Computed values

With r²SCAN+rVV10, we obtain for rutile TiO$_{2}$ with 2 Sc_Ti and 2 Li_i per 8-f.u. cell (most stable ordering identified (C2), optimized at zero stress, undistorted rutile axes labeled so that a ≤ b) (remark: not checked against measurements; the cell is polar, so this may be a frozen ferroelectric's response; undoped rutile TiO2 comes out much too soft; includes local shifts around the defects) a P$_{ion}$ (formal charges) of 14.5 μC/cm2.

Calculations on Si-substituted anatase TiO$_{2}$ (1 Si on Ti sites per 8 formula units) ((001) film, -2% epitaxial strain, P-42m phase, ideal anatase axes, a ≤ b) with r²SCAN+rVV10 (remark: not checked against measurements; its symmetry isn't settled; includes local shifts around the defects) yield a P$_{ion}$ (formal charges) of 0.0 μC/cm2.

With LDA, we obtain for perovskite SrTiO3 ((110) film at +0.5% biaxial strain, space group Cc, pseudocubic axes a ≤ b) (remark: not checked against measurements; functionals disagree on how polar it is; the cell is polar, so this may be a frozen ferroelectric's response; its symmetry isn't settled; omits the quantum motion that keeps real SrTiO3 non-polar) a P$_{ion}$ (formal charges) of 1.7 μC/cm2.

Calculations on TiO$_{2}$ in the rutile structure (25% of the full epitaxial strain for a SnO$_{2}$ substrate applied to a (111) film, C2/c symmetry, ideal rutile axes ordered a ≤ b) with LDA (remark: not checked against measurements; its symmetry isn't settled; undoped rutile TiO2 comes out much too soft) yield a P$_{ion}$ (formal charges) of 0.0 μC/cm2.

With r²SCAN+rVV10, we obtain for Sr-doped rock-salt MgO (4 Sr replacing Mg in 16 formula units) (P1, one SQS, σ$_{ij}$ = 0, pseudocubic frame with a ≤ b ≤ c) (remark: not checked against measurements; the cell is polar, so this may be a frozen ferroelectric's response; includes local shifts around the defects) a P$_{ion}$ (formal charges) of 8.3 μC/cm2.

Calculations on (Sb, N) co-doped anatase TiO$_{2}$ (2 Sb_Ti + 2 N_O in 8 f.u.) (lowest-energy config. found, stress = 0, SG Pm, ideal anatase axes a ≤ b) with PBEsol (remark: not checked against measurements; functionals disagree on whether it's polar; the cell is polar, so this may be a frozen ferroelectric's response; includes local shifts around the defects) yield a P$_{ion}$ (formal charges) of 8.3 μC/cm2.

Calculations on a (001) superlattice of anatase TiO2 and HfO2 (3 and 1 cation planes in turn, stress-free, space group C2, the ideal anatase cell's axes a ≤ b) with r²SCAN+rVV10 (remark: not checked against measurements; functionals disagree on whether it's polar; the cell is polar, so this may be a frozen ferroelectric's response; its symmetry isn't settled) yield a P$_{ion}$ (formal charges) of 3.1 μC/cm2.

Calculations on TiO$_{2}$ in the rutile structure with Gd on 1 of the Ti sites and F on 1 of the O sites in 8 formula units (most stable ordering identified (P1), optimized at zero stress, undistorted rutile axes labeled so that a ≤ b) with LDA (remark: not checked against measurements; the cell is polar, so this may be a frozen ferroelectric's response; undoped rutile TiO2 comes out much too soft; includes local shifts around the defects) yield a P$_{ion}$ (formal charges) of 6.1 μC/cm2.

With PBEsol, we obtain for rutile TiO$_{2}$ with 1 Sc_Ti and 1 Li_i per 8-f.u. cell (most stable ordering identified (P1), optimized at zero stress, undistorted rutile axes labeled so that a ≤ b) (remark: not checked against measurements; functionals disagree on whether it's polar; the cell is polar, so this may be a frozen ferroelectric's response; undoped rutile TiO2 comes out much too soft; includes local shifts around the defects) a P$_{ion}$ (formal charges) of 6.7 μC/cm2.

Calculations on perovskite (CaTiO$_{3}$)_8 containing 1 Ti-site Ga and 1 O-site F (stress-free P1 cell, most stable ordering found, pseudocubic frame with a ≤ b ≤ c) with r²SCAN+rVV10 (remark: not checked against measurements; functionals disagree on how polar it is; the cell is polar, so this may be a frozen ferroelectric's response; includes local shifts around the defects) yield a P$_{ion}$ (formal charges) of 5.7 μC/cm2.

With LDA, we obtain for a periodic (100) heterostructure of rutile-structured TiO$_{2}$ and HfO$_{2}$ (cation planes per layer: 3/3, stress: 0, space group: P2, axes: ideal rutile) (remark: not checked against measurements; the cell is polar, so this may be a frozen ferroelectric's response; undoped rutile TiO2 comes out much too soft) a P$_{ion}$ (formal charges) of 18.4 μC/cm2.

Calculations on anatase-phase TiO$_{2}$ in which 2 In and 1 W replace Ti atoms in a cell of 8 formula units (most stable of the configurations tested, unstressed, P1 space group, axes in the ideal anatase setting with a ≤ b) with PBEsol (remark: not checked against measurements; the cell is polar, so this may be a frozen ferroelectric's response; includes local shifts around the defects) yield a P$_{ion}$ (formal charges) of 6.3 μC/cm2.